First-principles data

We ran r2SCAN+rVV10 on the (331) facet of cubic Ta1 Zn2 (Fd-3m, No. 227) and found that its surface energy is 2.6 J/m2.
We ran r²SCAN on the (10-11) facet of trigonal Ca1 Mg2 P2 (P-3m1, No. 164) and found that its surface energy is 0.7 J/m2.
When the (102) facet of tetragonal ordered BeIn0.5Ga1.5SnAs4 (P-4, No. 81) is calculated with r²SCAN, the surface energy is 0.8 J/m2.
We ran r²SCAN on the (110) surface of CaAg2Si2 (I4/mmm) and found that its surface energy is 1.1 J/m2.
We ran r2SCAN+rVV10 on the (10-2) facet of monoclinic Fe1 Ru1 Se2 Te2 (Pm, No. 6) (NM calculation) (remark: may be polar) and found that its surface energy is 1.2 J/m2.
When the (201) surface of ZnGaTiN3 (P21) is calculated with r²SCAN, the surface energy is 1.6 J/m2.
When the (130) facet of tetragonal C4 Ca1 W4 (I4/m, No. 87) is calculated with PBEsol, the surface energy is 2.3 J/m2.
We ran r²SCAN on the (201) facet of tetragonal In1 O6 Sb1 Sn1 (P4_2nm, No. 102) (remark: may be polar) and found that its surface energy is 1.6 J/m2.
We ran r²SCAN on the (211) surface of TcBe3 (Pm-3m) and found that its surface energy is 2.6 J/m2.
We ran r²SCAN on the (102) surface of LaCu4P3 (P4/nmm) and found that its surface energy is 0.8 J/m2.
We ran r2SCAN+U on the (201) facet of cubic Na1 Nb1 O6 Sb2 (Pa-3, No. 205) and found that its surface energy is 0.8 J/m2.
We ran r²SCAN on the (11-20) facet of rhombohedral O1 Y3 (R-3c, No. 167) and found that its surface energy is 1.0 J/m2.
We ran r²SCAN on the (101) facet of tetragonal rubidium metaphosphate (P-42_1c, No. 114) and found that its surface energy is 0.2 J/m2.
We ran r²SCAN on the (10-14) facet of rhombohedral La4 O12 Ti3 (R32, No. 155) and found that its surface energy is 1.2 J/m2.
We ran r²SCAN on the (001) facet of tetragonal Al2 As1 Cu1 Se2 (I-4m2, No. 119) and found that its surface energy is 0.3 J/m2.
When the (102) facet of tetragonal ordered Ba0.5Sr0.5AgO2 (P4/mmm, No. 123) is calculated with r²SCAN, the surface energy is 0.8 J/m2.